1. RhSb2 (P21/c), -2.4% uniaxial strain along [100]: PBEsol+DMFT largest screened d-shell local moment in the paramagnetic phase 0.000 Bohr magnetons, max. instantaneous d moment 1.143 Bohr magnetons, quasiparticle mass enhancement 1.034
2. Ti2Cr2CN3 (#35), uniaxially strained by +1.5% along [001]: PBEsol+DMFT largest screened d-shell local moment in the paramagnetic phase 2.520 Bohr magnetons, max. instantaneous d moment 2.883 Bohr magnetons